First-principles data

compound  method  remark  formation energy (against CH4(g) and H2(g)) [eV]
Co/Si-terminated CoSi(100) with adsorbed CH2CCC  RPBE//rev-vdW-DF2  the same calculation in rev-vdW-DF2 missed its lab check  7.04